{"compound": "orthorhombic Hf2ZrIn3 (010) surface", "space_group": "Cmmm, #65", "system": "19.7 Å thick", "method": "r²SCAN+SOC", "E_vac − EF [eV]": 3.96}
{"compound": "fergusonite lutetium niobate", "system": "Na_Nb, 1 of 4 replaced", "method": "DFT-PBEsol", "calculated HOMO-LUMO gap [eV]": 0.159}
{"compound": "In3PAs2", "space_group": "P-3m1", "system": "(10-10) surface, 10.2 Å film", "method": "MS-B86bl", "E_vac − EF [eV]": 4.38}
{"compound": "monoclinic Sc2Pd3Au4 (001) surface", "space_group": "C2/m, #12", "system": "8.0 Å thick", "method": "DFT-PBEsol", "mean density of states in a window of roughly ±0.2 eV centred on EF [states/eV per atom]": 0.431}
{"compound": "tetragonal HfAsP (100) surface", "space_group": "P4/nmm, #129", "system": "14.3 Å thick", "method": "DFT-PBEsol", "mean density of states in a window of roughly ±0.2 eV centred on EF [states/eV per atom]": 0.344}
{"compound": "tetragonal Ti4RuAg (110) surface", "space_group": "P4/mmm, #123", "system": "6.4 Å thick", "method": "r²SCAN+D3(BJ)-ATM", "E_vac − EF [eV]": 4.13}
{"compound": "rhombohedral BaMnF6", "space_group": "R-3m, #166", "method": "SOGGA11", "magnetic moment [Bohr magnetons per atom]": 0.38}
{"compound": "manganese disulfide (MnS2)", "system": "Fe_Mn in a sheet, 25% Fe doping", "method": "DFT-r2SCAN", "E_vac − EF [eV]": 5.94}
{"compound": "tetragonal VWCr2", "space_group": "P4/mmm, #123", "system": "Hf_W, 1 of 8 replaced", "method": "DFT-PBEsol", "remark": "doubtful: the average over energy may be far from the value at the Fermi level itself, and can even change the other way", "mean density of states in a window of roughly ±0.4 eV centred on EF [states/eV per atom]": 0.688}
{"compound": "tetragonal SrScP (100) surface", "space_group": "P4/nmm, #129", "system": "4.2 Å thick", "method": "DFT-r2SCAN", "mean density of states in a window of roughly ±0.2 eV centred on EF [states/eV per atom]": 1.054}
{"compound": "rhombohedral Sc2Mn3Al", "space_group": "R-3m, #166", "system": "Mg_Sc, 1 of 8 replaced", "method": "DFT-HSE06", "remark": "doubtful: the cell isn't fully relaxed", "mean density of states in a window of roughly ±0.4 eV centred on EF [states/eV per atom]": 0.496}
{"compound": "SrCaHgP2", "space_group": "Cmc21", "system": "(110) surface, 12.3 Å film", "method": "vdW-DF-C09", "electron affinity [eV]": 1.90}
{"compound": "tetragonal MoRh2Zn (110) surface", "space_group": "P4/mmm, #123", "system": "3.9 Å thick", "method": "PBEsol+DMFT", "long-time d-shell moment in the paramagnet (maximum over sites) [μ_B]": 0.229, "largest instantaneous d-shell moment m_inst [μ_B]": 1.821, "quasi-particle mass in units of the bare band mass": 1.196}
{"compound": "hexagonal beryllium nitride (Be3N2)", "space_group": "P63/mmc, #194", "system": "(10-10) surface, 7.4 Å thick", "method": "r²SCAN+D3(BJ)-ATM", "electron affinity [eV]": 1.93}
{"compound": "rhombohedral sodium hexafluorogallate (Na3GaF6)", "space_group": "R-3, #148", "system": "neutral F_i, simulation box of 30 atoms", "method": "DFT (LDA)", "net spin magnetization integrated over the cell [μ_B]": 1, "maximum atom-resolved spin moment [μ_B]": 0.508}
{"compound": "Sr3ScIn12", "space_group": "P4/mmm", "system": "neutral In-on-Sr antisite (site 1 of 2), 32-atom cell", "method": "DFT-PBEsol", "mean density of states in a window of roughly ±0.4 eV centred on EF [states/eV per atom]": 0.497}